Computed values

amorphous In-Zn-O with In:Zn = 2:1, O atom (bonded to 3 In; 2.93 Å from the defect) at an O vacancy holding one H (charge +1; as H on metal; the missing O was bonded to 2 In and 2 Zn; nearest metals Zn at 1.8 Å, Zn at 2.0 Å, In at 2.1 Å, In at 3.0 Å and In at 3.7 Å) by DFT-r2SCAN (remark: not checked against measurements; a learned potential made the glass; includes a lasting rearrangement of the glass; without the cell's charged background, about 0.2 eV higher per unit of positive charge; with the core hole its sign may differ) => initial-state O 1s binding-energy shift (relative to its element's mean in the defect-free film) 0.17 eV, initial-state O 1s binding-energy shift (relative to the same atom without the defect) -0.04 eV
amorphous In-Ga oxide (In:Ga = 1:2), O atom (bonded to 3 In; 2.79 Å from the defect) at interstitial H (charge +1; as a hydroxyl; nearest metals In at 2.5 Å, In at 2.5 Å, In at 2.7 Å, Ga at 2.7 Å and Ga at 2.7 Å) by DFT-r2SCAN (remark: not checked against measurements; a learned potential made the glass; without the cell's charged background, about 0.2 eV higher per unit of positive charge; with the core hole its sign may differ) => initial-state O 1s binding-energy shift (relative to its element's mean in the defect-free film) -0.72 eV, initial-state O 1s binding-energy shift (relative to the same atom without the defect) 0.09 eV
amorphous In-Zn-O with In:Zn = 1:5, O atom (bonded to 4 Zn; 2.72 Å from the defect) at an O vacancy (charge +2; the missing O was bonded to 4 Zn; nearest metals Zn at 1.7 Å, Zn at 2.4 Å, Zn at 2.7 Å, Zn at 2.9 Å and In at 3.1 Å) by DFT-r2SCAN (remark: not checked against measurements; a learned potential made the glass; includes a lasting rearrangement of the glass; without the cell's charged background, about 0.2 eV higher per unit of positive charge; with the core hole its sign may differ) => initial-state O 1s binding-energy shift (relative to its element's mean in the defect-free film) -0.34 eV, initial-state O 1s binding-energy shift (relative to the same atom without the defect) 0.03 eV
amorphous In-Ga-Zn oxide (In:Ga:Zn = 1:4:1), O atom (bonded to 3 Ga; 2.77 Å from the defect) at an O vacancy holding one H (charge -1; as H on metal; the missing O was bonded to 2 Ga and 1 Zn; nearest metals Zn at 1.6 Å, Ga at 1.7 Å, Ga at 1.9 Å, Ga at 3.2 Å and Ga at 3.2 Å) by DFT-r2SCAN (remark: not checked against measurements; a learned potential made the glass; metals trap two of the electrons, and in HSE06 such forms are almost never as stable as charge +1; without the cell's charged background, about 0.2 eV higher per unit of positive charge; with the core hole its sign may differ) => initial-state O 1s binding-energy shift (relative to its element's mean in the defect-free film) 0.67 eV, initial-state O 1s binding-energy shift (relative to the same atom without the defect) -0.01 eV
amorphous InGaZnO4 quenched at 270 K/ps, O atom (bonded to 2 Ga and 1 Zn; 2.90 Å from the defect) at an O vacancy with one H 2.1 Å away (charge -1; as H on metal; the missing O was bonded to 1 Ga and 3 Zn; the metals nearest to the vacant site are Ga at 1.7 Å, Zn at 1.8 Å, Zn at 2.0 Å, Zn at 2.6 Å and Zn at 2.7 Å) by DFT-r2SCAN (remark: not checked against measurements; a learned potential made the glass; it may ionize in a larger cell; metals trap two of the electrons, and in HSE06 such forms are almost never as stable as charge +1; includes a lasting rearrangement of the glass; without the cell's charged background, about 0.2 eV higher per unit of positive charge; with the core hole its sign may differ) => initial-state O 1s binding-energy shift (relative to its element's mean in the defect-free film) -0.01 eV, initial-state O 1s binding-energy shift (relative to the same atom without the defect) 0.06 eV
amorphous Ga-Zn oxide (Ga:Zn = 2:1), O atom (bonded to 3 Ga; 3.26 Å from the defect) at interstitial H (charge -1; as a hydroxyl; nearest metals Zn at 2.4 Å, Ga at 2.4 Å, Ga at 2.4 Å, Zn at 2.5 Å and Ga at 2.6 Å) by DFT-r2SCAN (remark: not checked against measurements; a learned potential made the glass; metals trap two of the electrons; includes a lasting rearrangement of the glass; without the cell's charged background, about 0.2 eV higher per unit of positive charge; with the core hole its sign may differ) => initial-state O 1s binding-energy shift (relative to its element's mean in the defect-free film) 0.50 eV, initial-state O 1s binding-energy shift (relative to the same atom without the defect) -0.20 eV
amorphous Ga-Zn-O with Ga:Zn = 1:1, O atom (bonded to 2 Ga and 1 Zn; 3.78 Å from the defect) at interstitial H (charge -1; as a hydroxyl; nearest metals Zn at 2.4 Å, Zn at 2.4 Å, Zn at 2.6 Å, Zn at 2.7 Å and Zn at 3.2 Å) by DFT-r2SCAN (remark: not checked against measurements; a learned potential made the glass; metals trap two of the electrons; includes a lasting rearrangement of the glass; without the cell's charged background, about 0.2 eV higher per unit of positive charge; with the core hole its sign may differ) => initial-state O 1s binding-energy shift (relative to its element's mean in the defect-free film) 0.08 eV, initial-state O 1s binding-energy shift (relative to the same atom without the defect) 0.02 eV
amorphous In-Zn-O with In:Zn = 1:2, O atom (bonded to 2 In and 2 Zn; 3.45 Å from the defect) at an O vacancy holding one H (charge +1; as H on metal; the missing O was bonded to 1 In and 3 Zn; nearest metals Zn at 1.7 Å, In at 1.9 Å, Zn at 2.2 Å, Zn at 2.7 Å and In at 3.3 Å) by DFT-r2SCAN (remark: not checked against measurements; a learned potential made the glass; without the cell's charged background, about 0.2 eV higher per unit of positive charge; with the core hole its sign may differ) => initial-state O 1s binding-energy shift (relative to its element's mean in the defect-free film) 0.45 eV, initial-state O 1s binding-energy shift (relative to the same atom without the defect) 0.08 eV
amorphous multicomponent oxide with In, Ga and Zn cations in a mole ratio of 3:2:1, O atom (bonded to 2 In and 1 Ga; 3.94 Å from the defect) at interstitial H (charge -1; as a hydroxyl; nearest metals Ga at 2.3 Å, Ga at 2.5 Å, In at 2.6 Å, In at 3.1 Å and In at 3.2 Å) by DFT-r2SCAN (remark: not checked against measurements; a learned potential made the glass; metals trap two of the electrons, and in HSE06 such forms are almost never as stable as charge +1; includes a lasting rearrangement of the glass; without the cell's charged background, about 0.2 eV higher per unit of positive charge; with the core hole its sign may differ) => initial-state O 1s binding-energy shift (relative to its element's mean in the defect-free film) -0.04 eV, initial-state O 1s binding-energy shift (relative to the same atom without the defect) 0.01 eV
amorphous multicomponent oxide with In, Ga and Zn cations in a mole ratio of 2:3:1, O atom (bonded to 3 In and 1 Zn; 2.72 Å from the defect) at an O vacancy (charge 0; the missing O was bonded to 1 In, 1 Ga and 2 Zn; nearest metals Ga at 1.3 Å, Zn at 1.8 Å, Zn at 1.9 Å, In at 2.4 Å and In at 3.3 Å) by DFT-r2SCAN (remark: not checked against measurements; a learned potential made the glass; with the core hole its sign may differ) => initial-state O 1s binding-energy shift (relative to its element's mean in the defect-free film) -0.35 eV, initial-state O 1s binding-energy shift (relative to the same atom without the defect) -0.18 eV
amorphous Ga-Zn-O with Ga:Zn = 1:5, O atom (bonded to 4 Zn; 2.89 Å from the defect) at interstitial H (charge -1; as H on metal; nearest metals Zn at 1.6 Å, Ga at 2.6 Å, Zn at 2.7 Å, Zn at 3.0 Å and Ga at 3.0 Å) by DFT-r2SCAN (remark: not checked against measurements; a learned potential made the glass; usually not the lowest form at this charge; includes a lasting rearrangement of the glass; without the cell's charged background, about 0.2 eV higher per unit of positive charge; with the core hole its sign may differ) => initial-state O 1s binding-energy shift (relative to its element's mean in the defect-free film) 0.23 eV, initial-state O 1s binding-energy shift (relative to the same atom without the defect) -0.13 eV
amorphous multicomponent oxide with In, Ga and Zn cations in a mole ratio of 1:3:2, O atom (bonded to 1 In and 3 Zn; 3.33 Å from the defect) at interstitial H (charge +1; as a hydroxyl; nearest metals Ga at 2.4 Å, Zn at 2.6 Å, In at 3.0 Å, Ga at 3.1 Å and Zn at 3.3 Å) by DFT-r2SCAN (remark: not checked against measurements; a learned potential made the glass; without the cell's charged background, about 0.2 eV higher per unit of positive charge; with the core hole its sign may differ) => initial-state O 1s binding-energy shift (relative to its element's mean in the defect-free film) 0.00 eV, initial-state O 1s binding-energy shift (relative to the same atom without the defect) 0.08 eV
amorphous multicomponent oxide with In, Ga and Zn cations in a mole ratio of 10:1:1, O atom (bonded to 3 In and 1 Zn; 2.99 Å from the defect) at interstitial H (charge -1; as a hydroxyl; nearest metals In at 2.6 Å, In at 2.6 Å, In at 2.8 Å, In at 2.9 Å and Zn at 2.9 Å) by DFT-r2SCAN (remark: not checked against measurements; a learned potential made the glass; metals trap two of the electrons, and in HSE06 such forms are almost never as stable as charge +1; includes a lasting rearrangement of the glass; without the cell's charged background, about 0.2 eV higher per unit of positive charge; with the core hole its sign may differ) => initial-state O 1s binding-energy shift (relative to its element's mean in the defect-free film) 0.35 eV, initial-state O 1s binding-energy shift (relative to the same atom without the defect) -0.09 eV
amorphous In-Zn oxide (In:Zn = 5:1), O atom (bonded to 3 In and 1 Zn; 3.13 Å from the defect) at an O vacancy holding two H (charge +2; as one H on metal and a hydroxyl; the missing O was bonded to 3 In; nearest metals In at 1.9 Å, In at 2.2 Å, In at 2.7 Å, In at 3.1 Å and In at 3.3 Å) by DFT-r2SCAN (remark: not checked against measurements; a learned potential made the glass; without the cell's charged background, about 0.2 eV higher per unit of positive charge; with the core hole its sign may differ) => initial-state O 1s binding-energy shift (relative to its element's mean in the defect-free film) 0.51 eV, initial-state O 1s binding-energy shift (relative to the same atom without the defect) 0.49 eV
amorphous multicomponent oxide with In, Ga and Zn cations in a mole ratio of 2:1:2, O atom (bonded to 3 In; 3.89 Å from the defect) at an O vacancy with one H 3.2 Å away (charge -1; as H on metal; the missing O was bonded to 1 In, 1 Ga and 2 Zn; the metals nearest to the vacant site are Ga at 1.5 Å, In at 1.9 Å, Zn at 2.2 Å, In at 3.0 Å and In at 3.6 Å) by DFT-r2SCAN (remark: not checked against measurements; a learned potential made the glass; metals trap two of the electrons, and in HSE06 such forms are almost never as stable as charge +1; without the cell's charged background, about 0.2 eV higher per unit of positive charge; with the core hole its sign may differ) => initial-state O 1s binding-energy shift (relative to its element's mean in the defect-free film) -0.48 eV, initial-state O 1s binding-energy shift (relative to the same atom without the defect) -0.17 eV
amorphous Ga2O3, O atom (bonded to 3 Ga; 3.10 Å from the defect) at interstitial H (charge -1; as a hydroxyl; nearest metals Ga at 2.5 Å, Ga at 2.5 Å, Ga at 2.8 Å, Ga at 2.9 Å and Ga at 3.1 Å) by DFT-r2SCAN (remark: not checked against measurements; a learned potential made the glass; metals trap two of the electrons; without the cell's charged background, about 0.2 eV higher per unit of positive charge; with the core hole its sign may differ) => initial-state O 1s binding-energy shift (relative to its element's mean in the defect-free film) -0.36 eV, initial-state O 1s binding-energy shift (relative to the same atom without the defect) -0.17 eV
amorphous Ga-Zn-O with Ga:Zn = 5:1, O atom (bonded to 3 Ga; 2.62 Å from the defect) at an O vacancy with one H 2.0 Å away (charge -1; as H on metal; the missing O was bonded to 3 Ga; the metals nearest to the vacant site are Ga at 1.2 Å, Ga at 1.5 Å, Ga at 2.9 Å, Ga at 3.3 Å and Ga at 3.5 Å) by DFT-r2SCAN (remark: not checked against measurements; a learned potential made the glass; metals trap two of the electrons; includes a lasting rearrangement of the glass; without the cell's charged background, about 0.2 eV higher per unit of positive charge; with the core hole its sign may differ) => initial-state O 1s binding-energy shift (relative to its element's mean in the defect-free film) 0.00 eV, initial-state O 1s binding-energy shift (relative to the same atom without the defect) 0.21 eV
amorphous multicomponent oxide with In, Ga and Zn cations in a mole ratio of 3:1:1, O atom (bonded to 3 In; 3.78 Å from the defect) at an O vacancy (charge 0; the missing O was bonded to 2 In and 2 Zn; nearest metals Zn at 1.4 Å, Zn at 1.5 Å, In at 2.4 Å, In at 2.6 Å and Zn at 3.6 Å) by DFT-r2SCAN (remark: not checked against measurements; a learned potential made the glass; with the core hole its sign may differ) => initial-state O 1s binding-energy shift (relative to its element's mean in the defect-free film) -0.02 eV, initial-state O 1s binding-energy shift (relative to the same atom without the defect) -0.07 eV
amorphous multicomponent oxide with In, Ga and Zn cations in a mole ratio of 1:1:2, O atom (bonded to 1 In, 1 Ga and 1 Zn; to 1 In, 1 Ga and 2 Zn without the defect; 1.81 Å from the defect) at interstitial H (charge -1; as a hydroxyl; nearest metals Zn at 2.5 Å, Zn at 2.5 Å, Zn at 2.7 Å, Ga at 2.8 Å and In at 3.1 Å) by DFT-r2SCAN (remark: not checked against measurements; a learned potential made the glass; it may ionize in a larger cell; metals trap two of the electrons, and in HSE06 such forms are almost never as stable as charge +1; includes a lasting rearrangement of the glass; without the cell's charged background, about 0.2 eV higher per unit of positive charge; with the core hole its sign may differ) => initial-state O 1s binding-energy shift (relative to its element's mean in the defect-free film) 0.05 eV, initial-state O 1s binding-energy shift (relative to the same atom without the defect) -0.43 eV
amorphous In-Ga-O with In:Ga = 2:1, O atom (bonded to 3 In and 1 Ga; 2.62 Å from the defect) at an O vacancy (charge +2; the missing O was bonded to 2 In and 1 Ga; nearest metals In at 2.2 Å, In at 2.2 Å, Ga at 2.9 Å, In at 3.1 Å and Ga at 3.2 Å) by DFT-r2SCAN (remark: not checked against measurements; a learned potential made the glass; without the cell's charged background, about 0.2 eV higher per unit of positive charge; with the core hole its sign may differ) => initial-state O 1s binding-energy shift (relative to its element's mean in the defect-free film) 0.59 eV, initial-state O 1s binding-energy shift (relative to the same atom without the defect) 0.51 eV
amorphous In-Ga-O with In:Ga = 1:1, O atom (bonded to 2 In and 2 Ga; 2.96 Å from the defect) at interstitial H (charge -1; as H on metal; nearest metals In at 1.8 Å, In at 2.2 Å, In at 2.5 Å, Ga at 3.0 Å and Ga at 3.2 Å) by DFT-r2SCAN (remark: not checked against measurements; a learned potential made the glass; usually not the lowest form at this charge; without the cell's charged background, about 0.2 eV higher per unit of positive charge; with the core hole its sign may differ) => initial-state O 1s binding-energy shift (relative to its element's mean in the defect-free film) 0.21 eV, initial-state O 1s binding-energy shift (relative to the same atom without the defect) 0.02 eV
amorphous In-Ga-O with In:Ga = 1:5, O atom (bonded to 3 Ga; 1.76 Å from the defect) at interstitial H (charge -1; as a hydroxyl; nearest metals Ga at 2.3 Å, Ga at 2.5 Å, Ga at 2.6 Å, Ga at 2.7 Å and Ga at 2.7 Å) by DFT-r2SCAN (remark: not checked against measurements; a learned potential made the glass; metals trap two of the electrons, and in HSE06 such forms are almost never as stable as charge +1; includes a lasting rearrangement of the glass; without the cell's charged background, about 0.2 eV higher per unit of positive charge; with the core hole its sign may differ) => initial-state O 1s binding-energy shift (relative to its element's mean in the defect-free film) -0.39 eV, initial-state O 1s binding-energy shift (relative to the same atom without the defect) -0.91 eV
amorphous multicomponent oxide with In, Ga and Zn cations in a mole ratio of 2:1:3, O atom (bonded to 2 In, 1 Ga and 1 Zn; 3.07 Å from the defect) at an O vacancy holding one H (charge +1; as H on metal; the missing O was bonded to 2 In and 2 Zn; nearest metals Zn at 2.0 Å, In at 2.3 Å, In at 2.3 Å, Zn at 3.0 Å and Zn at 3.1 Å) by DFT-r2SCAN (remark: not checked against measurements; a learned potential made the glass; without the cell's charged background, about 0.2 eV higher per unit of positive charge; with the core hole its sign may differ) => initial-state O 1s binding-energy shift (relative to its element's mean in the defect-free film) 0.27 eV, initial-state O 1s binding-energy shift (relative to the same atom without the defect) 0.19 eV
amorphous multicomponent oxide with In, Ga and Zn cations in a mole ratio of 1:3:6, O atom (bonded to 2 Ga and 1 Zn; 3.06 Å from the defect) at an O vacancy (charge +2; the missing O was bonded to 1 Ga and 2 Zn; nearest metals Zn at 1.8 Å, Ga at 2.4 Å, Zn at 2.5 Å, Zn at 2.7 Å and Ga at 2.8 Å) by DFT-r2SCAN (remark: not checked against measurements; a learned potential made the glass; includes a lasting rearrangement of the glass; without the cell's charged background, about 0.2 eV higher per unit of positive charge; with the core hole its sign may differ) => initial-state O 1s binding-energy shift (relative to its element's mean in the defect-free film) 0.12 eV, initial-state O 1s binding-energy shift (relative to the same atom without the defect) -0.04 eV